Simulation summary

Compound	Space group	System	Functional	Remark	Result	measured
SrPd5	P6/mmm, no. 191	-	r²SCAN with the RPA's correction	-	average vacancy-set energy with RPA correction 1.37 eV	-
Ba3Sr9Bi4I4Br8	P4/mmm, no. 123	-	HSE	-	atomic volume 42.5 A^3/atom	-
diamond (carbon)	-	-	HSE06 with spin-orbit coupling where it matters, over all directions	-	electron effective mass m* 0.38 mₑ	electron mass 0.386 m_e (diamond, single crystal, conductivity, time-resolved cyclotron resonance)
Ba2C3	Pnnm	-	r²SCAN	-	E_form -0.14 eV per atom	-
Cd(NH3)2F2	C2/m, no. 12	-	HSE	-	calculated energy gap 5.30 eV	-
Nb9B2N8	P-6m2, no. 187	(10-13) surface	r²SCAN	-	specific surface energy 2.70 J/m²	-
Th2AlC	Pmma, no. 51	ISPIN = 1	r²SCAN	-	atomic volume 23.9 A^3/atom	-
Ni4ZnGa3Pb	P4/nmm, no. 129	(001) surface, slab: large	RPBE	relaxed again to a volume 9% larger than its try's	DFT-RPBE adsorption energy E_ads of H 0.37 eV	-
Hf2GeTe2	R-3m, no. 166	-	r²SCAN	-	modulus of rigidity 22 GPa; E 55 GPa	-
Cu2Ta4O11	C2/c, no. 15	(10-1) surface	r²SCAN+U	-	ionization potential 5.85 eV	-
ScZr5C6	C2/m, no. 12	-	r²SCAN	-	density 6.09 g cm⁻³; signed distance to the hull of all other phases (positive above) 28 meV/atom; cohesive energy Ec 7.42 eV per atom; electronic DOS g(EF) 0.24 per eV per atom	-
MgCdIn2As2Te2	Pmn2_1, no. 31	-	r²SCAN	-	incompressibility 47 GPa	-